Calculated properties

When Al(CH3)3F* → Al(CH3)2F* + CH3* on Mo(111) is calculated with rev-vdW-DF2 (remark: this method missed its lab check; no saddle, as the path falls straight to the products), the E_max(proposed path) − E(adsorbed reactant) is 0.08 eV.
We ran r2SCAN+rVV10//rev-vdW-DF2 on HCl* → Cl* + H* on Ru(0001) (remark: the same calculation in rev-vdW-DF2 missed its lab check; no saddle was found on the path) and found that its E_max(proposed path) − E(adsorbed reactant) is 0.19 eV and its top of the proposed energy profile, with the gas-phase reactant as the zero of energy is -0.28 eV.